First-principles data

Br-precovered Mo(321) (6.3 Br per nm²) with adsorbed HCOO, 1.11 nm² cell by rev-vdW-DF2 (remark: this method missed its lab check on clean surfaces) -> formation energy relative to H2O(g), CH4(g) and H2(g) 0.67 eV, shift in adsorption energy vs. the clean surface (positive if weaker) 1.10 eV
near-interface H interstitial at SiO2 on GaN(1-100), 3.3 Å into the amorphous SiO2 from interface 1, bonded to 1 O at charge +1, bonded to 1 Si at charge -1, Fermi level at the VBM of GaN, against H2 molecules by HISS (remark: one site in one model; not checked against measurements) -> formation energy of the 0 charge state 2.39 eV, formation energy of the -1 charge state 4.43 eV